We ran LDA on the calcium yttrium scandium selenide CaYSc$_2$Se$_4$ (P2/m) and found that its density of states within about 0.4 eV of the Fermi level is 0.522 states/eV per atom. When the point defect Sb$_{\mathrm{Mo}}$ (next to 3 S and 3 Se) in Mo$_3$NbS$_4$Se$_4$ (P$\bar{6}$m2) (with 16.7% antimony) is calculated with optB88-vdW, the density of states within about 0.4 eV of the Fermi level is 0.271 states/eV per atom. We ran PBEsol on the point defect Sn$_{\mathrm{Bi}}$ in intermetallic Bi$_2$Pd (Pa$\bar{3}$) (1 of 16 replaced) and found that its density of states within about 0.4 eV of the Fermi level is 0.487 states/eV per atom. We ran LDA on Sn$_2$NbZrTe$_4$Se$_4$ (Pm) and found that its density of states within about 0.4 eV of the Fermi level is 0.417 states/eV per atom. We ran PBEsol on a neutral Ni vacancy (site 1 of 3) in NbNi7 (P-6m2) (24-atom cell) (remark: doubtful: the average over energy may be far from the value at the Fermi level itself, and can even change the other way) and found that its density of states within about 0.4 eV of the Fermi level is 1.399 states/eV per atom. We ran r2SCAN+SOC on CuSbSnS4 (Imma) and found that its density of states within about 0.4 eV of the Fermi level is 0.217 states/eV per atom. When Al$_4$In$_4$S$_7$I (P1) (mid pair) is calculated with PBEsol, the density of states within about 0.4 eV of the Fermi level is 0.086 states/eV per atom. When the neutral point defect V$_{\mathrm{Ni}}$ (9-fold site) in intermetallic CeNiZn (P$\bar{6}$2m) (27-site supercell) is calculated with r²SCAN, the density of states within about 0.4 eV of the Fermi level is 2.083 states/eV per atom. When the point defect S$_{\mathrm{O}}$ (site 1 of 4) in barium tantalum oxide Ba$_2$Ta$_5$O$_9$ (P4/mmm) (1 of 18 replaced) is calculated with TM, the density of states within about 0.4 eV of the Fermi level is 0.204 states/eV per atom. When intermetallic Sc$_2$RuIrZn$_2$ (Pm) is calculated with SOGGA, the density of states within about 0.4 eV of the Fermi level is 0.474 states/eV per atom. We ran r²SCAN on the cadmium tin telluride CdSn$_3$Te$_4$ (Pm$\bar{3}$m) (remark: doubtful) and found that its density of states within about 0.4 eV of the Fermi level is 0.125 states/eV per atom. When MgYNiCu (F-43m) is calculated with r2SCAN+rVV10, the density of states within about 0.4 eV of the Fermi level is 0.642 states/eV per atom. We ran r²SCAN on the neutral point defect V$_{\mathrm{S}}$ (site 2 of 3) in a sheet of manganese niobium sulfide MnNb$_2$S$_6$ (27-site supercell) (remark: not the ground state) and found that its density of states within about 0.4 eV of the Fermi level is 0.216 states/eV per atom, its spin polarisation near the Fermi level is -25.47 %, its net spin moment of the cell is 9.152 μB and its largest spin moment on one atom is 3.606 μB. We ran HSE12s on the neutral point defect V$_{\mathrm{Pt}}$ in intermetallic PtIn$_5$ (I4/mcm) (24-site supercell) and found that its density of states within about 0.4 eV of the Fermi level is 0.299 states/eV per atom. When a neutral Hf-on-Sb antisite in HfZrSbAs (P-3m1) (32-atom cell) is calculated with r²SCAN, the density of states within about 0.4 eV of the Fermi level is 0.484 states/eV per atom. We ran PBEsol on a neutral N vacancy (site 1 of 3) in HfZr5N6 (P-6m2) (48-atom cell) and found that its density of states within about 0.4 eV of the Fermi level is 0.283 states/eV per atom. We ran SOGGA on the neutral point defect V$_{\mathrm{Co}}$ (site 2 of 3) in intermetallic Co$_3$Ni$_4$Al$_7$ (Pm) (28-site supercell) and found that its density of states within about 0.4 eV of the Fermi level is 0.528 states/eV per atom. We ran r²SCAN on Li substituting for Cu (next to 4 Al and 4 Cu) in β1-Cu3Al (Fm-3m) (4.17% Li) and found that its density of states within about 0.4 eV of the Fermi level is 0.265 states/eV per atom. When the neutral point defect Mg$_{\mathrm{Rh}}$ in intermetallic CaMg$_8$Rh$_4$ (C2/m) (26-site supercell) is calculated with MS0, the density of states within about 0.4 eV of the Fermi level is 0.418 states/eV per atom. When intermetallic Ti$_3$Ga$_5$ (Pmmm) is calculated with r²SCAN, the density of states within about 0.4 eV of the Fermi level is 0.475 states/eV per atom. We ran r2SCAN+SOC on intermetallic Zr$_4$RhCo (I422) and found that its density of states within about 0.4 eV of the Fermi level is 1.119 states/eV per atom. When the neutral point defect V$_{\mathrm{Mo}}$ (site 1 of 4) in intermetallic TaMo$_7$ (P4/mmm) (32-site supercell) is calculated with r²SCAN, the density of states within about 0.4 eV of the Fermi level is 0.602 states/eV per atom. We ran LDA on the neutral point defect Ge$_{\mathrm{Si}}$ (site 8 of 9) in SnGe$_4$Si$_9$ (R3m) (42-site supercell) and found that its density of states within about 0.4 eV of the Fermi level is 0.085 states/eV per atom. When PbCu$_4$GeS$_4$Se$_2$ (Cm) is calculated with r2SCAN+rVV10, the density of states within about 0.4 eV of the Fermi level is 0.302 states/eV per atom. We ran HISS on the palladium gallium germanide Pd$_4$Ga$_3$Ge (R3) and found that its density of states within about 0.4 eV of the Fermi level is 0.180 states/eV per atom. We ran r2SCAN+rVV10 on the point defect Pb$_{\mathrm{As}}$ (site 4 of 4) in hafnium zirconium nickel arsenide Hf$_2$Zr$_2$Ni$_3$As$_8$ (P$\bar{4}$m2) (with 6.25% lead) and found that its density of states within about 0.4 eV of the Fermi level is 0.456 states/eV per atom. When the point defect Lu$_{\mathrm{Te}}$ in hexagonal gallium monotelluride (with 25% lutetium) is calculated with rev-vdW-DF2, the density of states within about 0.4 eV of the Fermi level is 0.421 states/eV per atom. When the point defect Ag$_{\mathrm{Au}}$ (3-fold site) in intermetallic Sr$_3$Au$_4$Al$_2$ (C2/m) (1 of 12 replaced) is calculated with PBEsol, the density of states within about 0.4 eV of the Fermi level is 0.562 states/eV per atom. We ran PBEsol on the zirconium tantalum carbide ZrTa$_2$C$_3$ (Immm) and found that its density of states within about 0.4 eV of the Fermi level is 0.280 states/eV per atom. We ran r²SCAN on Ge substituting for Sb in MgNi2Sb (Fm-3m) (1 in 8) and found that its density of states within about 0.4 eV of the Fermi level is 0.438 states/eV per atom. We ran PBEsol on the neutral point defect Ca$_{\mathrm{i}}$ in intermetallic CaPt$_3$Cu$_2$ (P6/mmm) (36-site supercell) and found that its density of states within about 0.4 eV of the Fermi level is 0.559 states/eV per atom. We ran PBEsol on MnBa$_3$Sb$_2$O$_6$ (P$\bar{3}$m1) and found that its density of states within about 0.4 eV of the Fermi level is 0.198 states/eV per atom, its spin polarisation near the Fermi level is 19.93 %, its shear modulus (Hill average) is 46.02 GPa, its Young's modulus (Hill average) is 114.7 GPa, its elastic constant C11 is 148.7 GPa and its elastic constant C12 is 47.26 GPa.